With HSE06 on r2SCAN geometries, we obtain for an O atom (bonded to 2 In and 2 Ga; to 2 In and 1 Ga without the defect; 2.66 Å from the defect) at an O vacancy holding one H (charge -1; as H on metal; the missing O was bonded to 2 In, 1 Ga and 1 Zn; nearest metals In at 1.9 Å, Ga at 1.9 Å, Zn at 2.0 Å, In at 2.7 Å and Ga at 3.6 Å) in amorphous InGaZnO4 generated with a cooling rate of 270 K/ps (remark: such values missed their lab check; a learned potential made the glass; it may ionize in a larger cell; metals trap two of the electrons, and in HSE06 such forms are almost never as stable as charge +1) a quadrupole coupling C_Q of ¹⁷O of -2.45 MHz.
Calculations on the coincidence interface of B20 CoSi(001) with Ta-terminated WC-type TaN(0001) (matched at 8:21 surface cells, rotated by 0°, TaN strained by -0.5% and -1.5%) with RPBE (remark: the same calculation in r2SCAN missed its lab check; an idealized interface; the interface was relaxed in a higher electronic state; its electronic or magnetic state is unsure) yield a work of adhesion of 3.67 J/m².
Calculations on a pair of neutral Br and Mo atoms in vacuum (lowest electronic state found, spin-unrestricted) with scalar-relativistic r2SCAN yield a net number of unpaired spins (1.4 Å apart) of 1, a net number of unpaired spins (1.5 Å apart) of 5, a net number of unpaired spins (1.6 Å apart) of 5, a net number of unpaired spins (1.8 Å apart) of 5, a net number of unpaired spins (2 Å apart) of 5 and a net number of unpaired spins (2.2 Å apart) of 5.
Calculations on the reaction H2O → OH* + H* (dissociative adsorption) on bare (0001) face of low quartz (SiO2) terminated by siloxane groups (1.44 nm² cell) with r2SCAN+rVV10 (remark: the saddle covers only part of the step) yield a zero-point correction to the activation barrier (from the adsorbed state) of -0.01 eV and a zero-point correction to the transition-state energy (relative to the separated reactants) of 0.02 eV.
Calculations on the reaction Ru(chd)(CO)3* → Ru(cyclo[CH2CHCHCHCHCH])(CO)3* + H* on Ru(0001) precovered with 7.5 NH per nm² (1.59 nm² cell, chd: 1,3-cyclohexadiene) with rev-vdW-DF2 (remark: this method missed its lab check on clean surfaces' barriers; a lower path, on which other bonds change too, may exist) yield an activation barrier from the adsorbed reactant of 1.64 eV, an energy of the transition state relative to the gas-phase reactant of -1.27 eV and an energy of the transition state less that on the clean surface, both relative to the gas of 1.92 eV.
Calculations on an isolated slab with 3 metal-atom layers built from bulk ferroelectric Pca21 HfO2 in the (001) orientation (polar axis c, with 1 × (F⁻ added on the positive face and O replaced by F on the negative face) per 26 Å² cell) with r2SCAN+rVV10 (remark: not checked against measurements) yield an effective coordination number in cation layer 1 (counted from the polarization's positive face) of 5.5, an effective coordination number in cation layer 2 (counted from the polarization's positive face) of 6.9 and an effective coordination number in cation layer 3 (counted from the polarization's positive face) of 5.7.
With rev-vdW-DF2, we obtain for the reaction Al(N(CH3)2)F* → Al(N(CH3)2)* + F* on Al-terminated Al3Ti(110) a Al-F distance in the transition state (breaking bond) of 3.42 Å, a magnitude of the transition state's imaginary frequency (rigid slab) of 107 cm-1, a net Bader charge on the adsorbate in the transition state of -1.45 e and a zero-point correction to the forward barrier of -0.03 eV.
With r2SCAN+rVV10, we obtain for the reaction SiH3(NSi2H6) → SiH3* + NSi2H6* (opening one of the surface's Si-Si bonds) on Si(100)-(2×1), with one H on each dimer atom (1.18 nm² cell) a length of the new Si-Si bond in the product of 2.34 Å and a length of the new N-Si bond in the product of 1.74 Å.
With DD-r2SCAN, we obtain for interstitial Co in 4H-SiC [P63mc] (net spin 2 μB at charge +1 and 1 μB at charge 0, in a metastable form at charge 0) (remark: one charge is never the lowest (negative U); one vibration describes it poorly; from an extrapolated curve; such values missed their lab check) a Huang Rhys factor (charge 0, from the geometry of charge +1) of 42.
With r2SCAN+rVV10, we obtain for a single Mo adatom at a close-packed step, with Bi in every second site of its edge, of Mo(110) (remark: this method missed its lab check on metal adatoms; the slab's magnetism may be an artefact; the added element's arrangement is assumed; one such structure, met by chance) an adsorption energy from the free atom, once it has entered or rearranged the surface of -5.832 eV.
Calculations on HF-induced splitting of SiF3-OSiH3 (SiO2 model cluster) at its Si–O bond with H3O⁺ as co-reactant under aqueous conditions (3 further explicit waters, etchant at 1 mol/L, its parts already together, associative path) with ωB97M-V/SMD//B3LYP-D4 (remark: this method missed its lab check; the change with temperature is unreliable) yield a Gibbs energy barrier at 80 °C (largest rise from the reactants or any minimum reached first) of 51.6 kJ/mol and a log10 of the Eyring rate per bond in s⁻¹ (80 °C, 1 mol/L of preassociated etchant) of 5.2.
With RPBE on rescaled PBEsol geometries, we obtain for adsorbed atomic Se on the (111) surface of Cu [Fm-3m] (unreconstructed, with the B step (close-packed, with a triangular microfacet), on the vicinal (332) surface with terraces 11.7 Å wide, one Se per 7.6 Å of step) (remark: not checked against measurements) a binding energy to the step (from its best terrace site to its best step site, positive if it gathers at steps) of 0.22 eV, a change in the step energy per length (on moving the Se from the terrace to the step) of -28 meV/Å, a log10 of the ratio of its best step site's occupancy to its best terrace site's (dilute Boltzmann estimate at 25 °C) of 3.6, a log10 of the ratio of its best step site's occupancy to its best terrace site's (dilute Boltzmann estimate at 200 °C) of 2.3 and a log10 of the ratio of its best step site's occupancy to its best terrace site's (dilute Boltzmann estimate at 400 °C) of 1.6.
With r2SCAN+rVV10, we obtain for a neutral P atom on N's site in H-covered AlN(0001)-2×2 with N adatoms (1.00 nm² cell) (remark: this method missed its lab check) a segregation energy from the sixth atomic layer to an adatom's place (negative if favourable) of -3.59 eV, a segregation energy from the sixth atomic layer to the second atomic layer (negative if favourable) of -4.11 eV and a segregation energy from the sixth atomic layer to the fourth atomic layer (negative if favourable) of -0.33 eV.
Calculations on wurtzite AlN co-doped with Mg (16.7% of cation sites) and Ta (8.33% of cation sites) (stress-free, one quasi-random Al36Mg8Ta4N48 cell, uniform polarization reversal through the layered hexagonal structure) with DFT (LDA) (remark: not checked against measurements) yield a switching barrier of 103.2 meV per formula unit, an energy of the reversed state relative to the start, with the dopants left in place of 6.4 meV per formula unit and a spontaneous polarization (half the charge switched along c) of 127.8 μC/cm².
With rev-vdW-DF2, we obtain for the reaction Rh(cyclo[CH2CH2CHCHCH2CHCHCH])(acac)* → Rh(acac)* + cyclo[CH2CH2CHCHCH2CHCHCH]* on Rh(111) (acac: acetylacetonate) (remark: this method missed its lab check; the path may rise further; only an estimate, as no saddle converged) an activation barrier from the adsorbed reactant of 1.68 eV.
With transition-state theory on optB88-vdW//r2SCAN+rVV10, we obtain for SiH3(NSi2H6) adsorbed on bare TiN(100) (1.16 nm² cell) (remark: not checked against measurements) a Arrhenius activation energy of molecular desorption (250 °C) of 1.53 eV, a log10 of the rate constant of molecular desorption in s⁻¹ (150 °C) of 2.4, a log10 of the rate constant of molecular desorption in s⁻¹ (250 °C) of 5.9, a log10 of the rate constant of molecular desorption in s⁻¹ (350 °C) of 8.3 and a log10 of the rate constant of molecular desorption in s⁻¹ (450 °C) of 9.9.